We ran WC on HgZn3S3Se [P3m1] (remark: doubtful: the gap is so narrow that the bands may be crossed or inverted) and found that its calculated band gap is 0.11 eV.
We ran HSE06 on BaOsGeO6 [P312, trigonal] (+3.6% [1-100]/[11-20] shear strain) and found that its calculated smallest direct gap is 1.566 eV, its energy relative to the unstrained cell is 3.759 meV/atom and its shear stress is 2.187 GPa.
When Ta8NiC4S8 [R-3m, rhombohedral] (biaxially strained by +1% in the (0001) plane) is calculated with r2SCAN (remark: doubtful), the energy relative to the unstrained cell is 3.066 meV/atom and the mean in-plane stress, positive in tension is 3.314 GPa.
We ran r2SCAN on Sr2Mo2CP2 [C2/m, monoclinic] (biaxially strained by +1% in the (100) plane) and found that its density of states within about 0.2 eV of the Fermi level is 0.658 states/eV per atom, its energy relative to the unstrained cell is 1.339 meV/atom and its mean in-plane stress, positive in tension is 1.138 GPa.